a tetragonal Ti4TaGe3(1 1 2) slab (I4/mcm) was studied in r2SCAN, where its surface energy per unit area equals 2.0 J m-2.
trigonal Ba3CeCr2O9 (P-3m1) was studied in r2SCAN, where its formation energy per atom equals -2.9 eV atom⁻¹.